Relaxed structures from a DFT study of the reaction Ru(EtCp)(dmpd)* + O* → Ru(dmpd)* + cyclo[C(CH2CH3)(O)CHCHCHCH]* on Ru(10-15) precovered with 5.9 O per nm²

They can include metastable forms and reference structures, such as a clean host or a free molecule. Learned potentials proposed many of the starting structures, and made any amorphous part.

A slab (O10Ru100), relaxed in rev-vdW-DF2 with the first 50 atoms held:
110
Lattice="14.2115 0 0 -6.4626 11.9131 0 0 0 25" pbc="T T F"
Ru 7.378 0.919 6
Ru 6.086 3.301 6
Ru 4.793 5.684 6
Ru 3.501 8.067 6
Ru 2.208 10.449 6
Ru 0.273 0.148 6.134
Ru -1.02 2.53 6.134
Ru -2.312 4.913 6.134
Ru -3.605 7.296 6.134
Ru -4.897 9.678 6.134
Ru 4.793 1.058 6.803
Ru 3.501 3.441 6.803
Ru 2.208 5.824 6.803
Ru 0.916 8.206 6.803
Ru -0.377 10.589 6.803
Ru 11.899 0.287 6.937
Ru 10.607 2.67 6.937
Ru 9.314 5.053 6.937
Ru 8.022 7.435 6.937
Ru 6.729 9.818 6.937
Ru 2.208 1.198 7.607
Ru 0.916 3.581 7.607
Ru -0.377 5.963 7.607
Ru -1.669 8.346 7.607
Ru -2.962 10.729 7.607
Ru 9.314 0.427 7.741
Ru 8.022 2.81 7.741
Ru 6.729 5.192 7.741
Ru 5.437 7.575 7.741
Ru 4.144 9.957 7.741
Ru -0.377 1.338 8.411
Ru -1.669 3.72 8.411
Ru -2.962 6.103 8.411
Ru -4.254 8.485 8.411
Ru -5.547 10.868 8.411
Ru 6.729 0.567 8.544
Ru 5.437 2.949 8.544
Ru 4.144 5.332 8.544
Ru 2.852 7.714 8.544
Ru 1.559 10.097 8.544
Ru 11.25 1.477 9.214
Ru 9.957 3.86 9.214
Ru 8.665 6.242 9.214
Ru 7.372 8.625 9.214
Ru 6.08 11.008 9.214
Ru 4.144 0.706 9.348
Ru 2.852 3.089 9.348
Ru 1.559 5.471 9.348
Ru 0.267 7.854 9.348
Ru -1.026 10.237 9.348
Ru 8.661 1.609 10.012
Ru 7.381 4.011 10.019
Ru 6.073 6.383 9.991
Ru 4.78 8.764 10.004
Ru 3.488 11.134 10.024
Ru 1.564 0.834 10.107
Ru 0.256 3.251 10.11
Ru -1.011 5.606 10.115
Ru -2.312 8.009 10.13
Ru -3.594 10.385 10.165
Ru 6.067 1.754 10.815
Ru 4.748 4.123 10.791
Ru 3.514 6.523 10.778
Ru 2.206 8.897 10.796
Ru 0.906 11.296 10.802
Ru 11.859 3.335 10.913
Ru 9.268 8.128 10.914
Ru 7.96 10.49 10.932
Ru 13.139 0.96 10.963
Ru 10.59 5.737 10.955
Ru 3.503 1.919 11.614
Ru 0.89 6.635 11.633
Ru -0.421 9.036 11.649
Ru 10.671 1.18 11.741
Ru 2.201 4.294 11.654
Ru 8.05 5.922 11.7
Ru -1.69 11.389 11.662
Ru 9.306 3.542 11.797
Ru 6.773 8.245 11.819
Ru 5.474 10.658 11.804
Ru 0.854 2.095 12.331
Ru -1.613 6.773 12.288
Ru -0.446 4.386 12.354
Ru -2.926 9.155 12.389
Ru -4.298 11.572 12.435
Ru 6.773 3.659 12.465
Ru 5.393 6.055 12.5
Ru 7.898 1.35 12.681
Ru 4.113 8.392 12.693
Ru 2.781 10.641 12.657
Ru 12.633 2.214 13.19
Ru 11.329 4.634 13.194
Ru 2.863 6.187 13.221
Ru 9.983 6.836 13.243
Ru 1.536 8.529 13.24
Ru 8.693 9.344 13.168
Ru 0.292 10.948 13.243
O 9.619 0.582 13.325
Ru 5.516 1.346 13.322
O 2.47 1.462 13.269
Ru 4.209 3.946 13.306
Ru 7.304 11.774 13.316
O 4.522 10.169 13.524
O 8.38 3.101 13.568
O 5.823 7.699 13.55
O -3.873 8.601 14.048
O -5.287 11.063 14.131
O 12.739 0.913 14.539
O 4.743 2.59 14.507
O 10.463 5.54 14.584
